First-principles data

With rev-vdW-DF2, we obtain for SiH3 adsorbed on Si-terminated IrSi(011) (axes b < a < c) precovered with 8.9 CH3 per nm² (1.57 nm² cell) (remark: the layer has a lower arrangement that the search missed) a minimum bond length from adsorbed-species silicon to surface iridium of 2.32 Å, a minimum bond length from adsorbed-species hydrogen to surface iridium of 1.70 Å and a maximum Si-H bond length within the adsorbate of 1.75 Å.